Simulation summary

1. MgAu4Zn2Al (R-3m): r²SCAN (remark: metallic, and in good metals electrons carry most of the heat) bulk modulus divided by modulus of rigidity 5.11, longitudinal wave speed c_L 3.48 km s⁻¹, transverse elastic wave velocity v_t 1.37 km s⁻¹, average sound velocity 1.55 km s⁻¹, Debye temperature (Θ_D) 183 K, glass limit of κ_lat 0.54 W/m·K
2. Ca2PdF6 (P42/mnm): r²SCAN bulk modulus divided by modulus of rigidity 3.52, longitudinal wave speed c_L 5.37 km s⁻¹, transverse elastic wave velocity v_t 2.44 km s⁻¹, average sound velocity 2.75 km s⁻¹, Debye temperature (Θ_D) 330 K, glass limit of κ_lat 0.93 W/m·K